Simulation summary

Zn4HgS2Te3 in Cm
functional: MACE-MPA-0 (machine-learned potential)
cell volume per atom: 27 Å^3/atom

CrBiTe2 in R-3m
functional: PBEsol
elastic stiffness constant C33: 157.0 GPa
elastic stiffness constant C44: 3.06 GPa
max. Γ phonon freq. (computed cell): 250.6 cm⁻¹
maximum local spin moment: 2.835 μB
ν_H: 0.403

thortveitite-type indium germanate, biaxially strained by -3.6% in the (100) plane, cell otherwise fixed
functional: r2SCAN
total energy per atom referenced to zero strain: 36.48 meV per atom
average in-plane stress (tensile positive): -12.69 GPa

MgYPd in P63/mmc
functional: r2SCAN
formation energy per atom: -0.6 eV per atom

MnPd5Bi in P4/mmm, magnetic moments in a 120° spiral
functional: PBEsol
mean NN distance: 2.725 Å

CaCrCoC2 in I-4m2
functional: PET-OMat-S (machine-learned potential)
B_0: 103 GPa

LuNb2Al4 in I4/mmm
functional: optB88-vdW
formation energy per atom: -0.4 eV per atom

IrCo6Ni5 in Cmmm, +4.5% axial strain along [001] at fixed cross-section
functional: r2SCAN
net spin moment: 1.3 μ_B/atom

NbCo2 in P63/mmc, -1.5% axial strain along [0001] at fixed cross-section
functional: PBEsol
density of states within about 0.4 eV of the Fermi energy: 1.423 states/eV per atom
spin polarization near the Fermi level: -5.95 %
maximum local spin moment: 0.613 μB
total energy per atom referenced to zero strain: 3.782 meV per atom
tension-positive uniaxial stress: -6.934 GPa

KVCl6 in F-43m, uniaxially strained by -1% along [111]
functional: r2SCAN
cell volume per atom: 28 Å^3/atom

Ag12Bi3Sn in P4/mmm
functional: PET-OMat-S (machine-learned potential)
G_VRH: 19.26 GPa
polycrystalline Young's modulus (Hill): 52.83 GPa
elastic stiffness constant C11: 90.12 GPa
elastic stiffness constant C12: 57.59 GPa
elastic stiffness constant C13: 57.60 GPa
elastic stiffness constant C33: 90.77 GPa

Ti2AlN in P63/mmc, -1.5% biaxial strain in the (11-20) plane
functional: r2SCAN
density of states within about 0.2 eV of the Fermi energy: 0.439 states/eV per atom
total energy per atom referenced to zero strain: 7.018 meV per atom
average in-plane stress (tensile positive): -5.933 GPa

Fr2NaLiSe2 in P-4m2
functional: r2SCAN
cell volume per atom: 33 Å^3/atom

GdGa2 in P6/mmm, +3% uniaxial strain along [1-100]
functional: PBEsol
unit-cell edge length a: 4.279 Å
length of lattice vector c: 4.006 Å
calculated density: 7.884 g/cm3
mean NN distance: 2.676 Å
smallest first-neighbour distance of gallium: 2.441 Å
maximum distance from Ga to its first-shell neighbors: 2.471 Å
experimental value: unstrained GdGa2 (AlB2 type, P6/mmm): a = 4.223, c = 4.137 Å

LaY2RhPd2Sn3 in Amm2
functional: r2SCAN
spectral reflectance at 589 nm: 46.26 %
refractive index at 589 nm: 3.410
k (589 nm): 2.436
refractive index at 193 nm: 1.290
k (193 nm): 2.083

Ag2PdSe2 in Immm
functional: r2SCAN
density of states within about 0.2 eV of the Fermi energy: 0.383 states/eV per atom

BaSrCa2S8 in P422
functional: SevenNet-l3i5 (machine-learned potential)
G_VRH: 21.64 GPa
polycrystalline Young's modulus (Hill): 55.43 GPa
elastic stiffness constant C11: 67.73 GPa
elastic stiffness constant C12: 45.46 GPa
elastic stiffness constant C13: 20.40 GPa
elastic stiffness constant C33: 73.44 GPa

LiAgAl2Se4 in I-42m
functional: PBEsol
cell volume per atom: 23 Å^3/atom

Y2NiGe6 in Amm2
functional: PBEsol
formation energy per atom: -0.6 eV per atom

ZnMnAsO in P4/nmm, spins parallel
functional: PBEsol
theoretical band-gap energy: 0.0 eV

P2Te3 in C2/m
functional: LDA
formation energy per atom: 0.1 eV per atom

CdSnZn2Te4 in C2/m
functional: PBEsol
cell volume per atom: 25 Å^3/atom

Ru7Co in Fm-3m, biaxially strained by +1.6% in the (001) plane, cell otherwise fixed
functional: TASK
density of states within about 0.2 eV of the Fermi energy: 1.046 states/eV per atom

InSb in C2/m
functional: HSE12s
density of states within about 0.2 eV of the Fermi energy: 0.470 states/eV per atom
⟨v_F⟩: 12.36 10⁵ m/s

HI3 in P21/m
functional: LDA
formation energy per atom: -0.3 eV per atom

TiCoPtAl in F-43m, +2.4% axial strain along [001] at fixed cross-section
functional: PBEsol
theoretical band-gap energy: 0.0 eV

IrCo5Ni in Cmmm, biaxial ε_∥ = +2%, (100) plane
functional: PBEsol
maximum distance from Co to its first-shell neighbors: 2.587 Å
ε_zz (z normal to the (100) plane): -2.276 %

BiAsSe2Te in R-3m
functional: PET-OMat-S+D3(BJ) (machine-learned potential)
cell volume per atom: 27 Å^3/atom

La2Rh4IrAs3 in P-4m2
functional: PBEsol
formation energy per atom: -0.8 eV per atom

Fe3Co2PdNi6 in Pmm2
functional: EAM (force field)
remark: without LO-TO splitting
maximum zone-center phonon frequency (no LO-TO splitting): 302 cm⁻¹

D019 Ni3In, at 16 GPa
functional: PBEsol+DMFT
highest long-lived on-site d-electron moment in the paramagnetic (PM) phase: 0.150 μB
maximum equal-time d-shell moment: 0.989 μB
mass enhancement factor: 1.710

Na2ThSb2 in P-3m1, [1-100], [11-20] shear strain component = +2.25%
functional: PBEsol
remark: doubtful
electron band mass: 0.50 mₑ